Simulation summary

Formula & Symmetry & System & Method & Scalar surface stress ½ Tr f (positive if tensile) [N/m] \\
\hline
CaIr2O6 & Pnma & (010) surface, ending in half a plane of CaO2 over O & r2SCAN & 0.2 \\
Co3Ni7 (010) surface & #12 & outermost layer Co3Ni7, subsurface Co3Ni7 & r2SCAN & 2.3 \\
MgZr6N & P-1 & (-112) surface, ending in 3 Zr over MgN & r2SCAN & 1.6 \\
B11 ZrAg (100) surface & #129 & outermost layer half a plane of ZrAg, subsurface ZrAg & r2SCAN & 2.1 \\
WFeB (210) surface & #62 & outermost layer B, subsurface W & r2SCAN & 3.0 \\
BaNiSi2 (010) surface & #59 & outermost layer Si, subsurface BaNi & r2SCAN & 0.6 \\
Ga2Al3O8 (001) surface & #12 & outermost layer half a plane of Al, subsurface Ga & r2SCAN & -2.1 \\
CdGa4Sb4Se & R3m & (11-20) surface, ending in CdGa4Sb4Se over CdGa4Sb4Se & r²SCAN+rVV10 & 0.4 \\